Calculated properties

With r²SCAN, we obtain for LiYLuF7 (Amm2) (remark: without LO-TO splitting) a highest-frequency Γ mode without LO–TO splitting of 534 cm-1. With GGA-PBEsol, we obtain for NiPd3Co4 (C222) (remark: without LO-TO splitting) a highest-frequency Γ mode without LO–TO splitting of 269 cm-1. Calculations on NbRh2 (Cmcm) with SevenNet-0 (machine-learned potential) (remark: without LO-TO splitting) yield a highest-frequency Γ mode without LO–TO splitting of 198 cm-1. Calculations on LiLa2TaS4O2 (P1) with MACE-MPA-0 (machine-learned potential) (remark: without LO-TO splitting) yield a highest-frequency Γ mode without LO–TO splitting of 632 cm-1. Calculations on RaCu2Cl6 (Immm) with HSE (remark: doubtful: it relaxed to a cell whose proportions differ from the given one's by over 8%; without LO-TO splitting) yield a highest-frequency Γ mode without LO–TO splitting of 365 cm-1. Calculations on ThNF (R-3m) with HSE (remark: without LO-TO splitting) yield a highest-frequency Γ mode without LO–TO splitting of 577 cm-1. With MACE-MPA-0 (machine-learned potential), we obtain for AgGaTe2 (I-42d) (-2.25% uniaxial strain along [110], other dimensions held) (remark: without LO-TO splitting) a highest-frequency Γ mode without LO–TO splitting of 189 cm-1. Calculations on Ti3TaIr2 (Cmmm) with GGA-PBEsol (remark: without LO-TO splitting) yield a highest-frequency Γ mode without LO–TO splitting of 295 cm-1.